First-principles data

compound	space group	case	theory	off-diagonal fraction κOD/κL at 300 K (phonon Boltzmann transport, MLFF) [%]	fraction of the scattering of heat-carrying phonons arising from four-phonon (4ph) processes at 300 K in a Boltzmann transport calculation with a machine learning interatomic potential (MLIP) [%]	κ-weighted median phonon MFP (MLIP, BTE, 300 K) [nm]	lattice thermal conductivity along the a axis at 300 K from the Boltzmann transport equation with a machine learning interatomic potential [W m⁻¹ K⁻¹]	phononic thermal conductivity κph parallel to the crystallographic b axis at 300 K from the BTE with a machine learning potential (MLP) [W m⁻¹ K⁻¹]	MLIP-based BTE lattice thermal conductivity along c at 300 K [W m⁻¹ K⁻¹]
CaTiPd2Bi2	I-42d	temperature: 300	Boltzmann equation in PET-MAD, on a structure that the potential relaxed and DFT didn't	3.00	8.0	48.9	2.64	2.64	2.50
tetragonal RuAl3	P4_2/mnm, No. 136	temperature: 300	Boltzmann equation in PET-MAD, on a structure that the potential relaxed and DFT didn't	5.74	9.3	41.2	4.92	4.92	3.84
orthorhombic Zn2AlO2N	Cmc2_1, No. 36	temperature: 300, grain: 20	Boltzmann equation in PET-MAD, on a structure that the potential relaxed and DFT didn't	0.65	6.1	185.8	23.12	28.63	27.79
NaNdTe2	R-3m	temperature: 300	Boltzmann equation in PET-OMat, on a structure that the potential relaxed and DFT didn't	6.70	16.3	11.7	1.66	1.66	0.76